Calculated properties

1. Ba1 Li1 Sb2 Tl1 (I-4m2, tetragonal): r2SCAN meta-GGA volume 31.1 Å³/atom